## rutile SnO2 in P4_2/mnm, Ta-vacancy pair (Ta_Sn–V_O)
DFT (r2SCAN) results
lowest energy found relative to the nearest-neighbour configuration for defects 3.61 Å apart in charge state +3: -0.23 eV
lowest energy found relative to the nearest-neighbour configuration for defects 3.81 Å apart in charge state +3: -0.05 eV
lowest energy found relative to the nearest-neighbour configuration for defects 4.26 Å apart in charge state +3: -0.26 eV
lowest energy found relative to the nearest-neighbour configuration for defects 4.67 Å apart in charge state +3: -0.11 eV
lowest energy found relative to the nearest-neighbour configuration for defects 4.83 Å apart in charge state +3: -0.26 eV

## 4H-SiC, F-Sc pair (F_C–Sc_Si)
DFT (r2SCAN) results
lowest energy found relative to the nearest-neighbour configuration for defects 3.61 Å apart in charge state +2: 1.53 eV

## 2H-MoS2, O-P pair (O_S–P_S)
DFT (r2SCAN) results
lowest energy found relative to the nearest-neighbour configuration for defects 4.44 Å apart in charge state -1: -0.06 eV
lowest energy found relative to the nearest-neighbour configuration for defects 4.77 Å apart in charge state -1: -0.01 eV

## zinc-blende GaAs in F-43m, Cu on Ga's site next to Se on As's site
DFT (r2SCAN) results
lowest energy found relative to the nearest-neighbour configuration for defects 4.7 Å apart in charge state -1: 0.36 eV

## beta-Ga2O3 in C2/m, Al on Ga's site next to C on O's site
DFT (r2SCAN) results
lowest energy found relative to the nearest-neighbour configuration for defects 3.64 Å apart in charge state -2: -0.64 eV

## cubic Sc2O3 in Ia-3, Al on Sc's site next to a vacancy of O
DFT (r2SCAN) results
lowest energy found relative to the nearest-neighbour configuration for defects 4.65 Å apart in charge state +2: 0.89 eV
lowest energy found relative to the nearest-neighbour configuration for defects 4.8 Å apart in charge state +2: 0.41 eV

## zinc-blende GaP, Si-Zn pair (Si_Ga–Zn_Ga)
DFT (r2SCAN) results
lowest energy found relative to the nearest-neighbour configuration for defects 5.45 Å apart in charge state 0: 0.12 eV

## c-In2O3, F-vacancy pair (F_O–V_O)
DFT (r2SCAN) results
lowest energy found relative to the nearest-neighbour configuration for defects 4.13 Å apart in charge state +3: 0.21 eV
lowest energy found relative to the nearest-neighbour configuration for defects 4.33 Å apart in charge state +3: 0.07 eV
lowest energy found relative to the nearest-neighbour configuration for defects 4.37 Å apart in charge state +3: 0.09 eV
lowest energy found relative to the nearest-neighbour configuration for defects 4.5 Å apart in charge state +3: -0.04 eV
lowest energy found relative to the nearest-neighbour configuration for defects 4.54 Å apart in charge state +3: -0.09 eV
lowest energy found relative to the nearest-neighbour configuration for defects 4.64 Å apart in charge state +3: -0.18 eV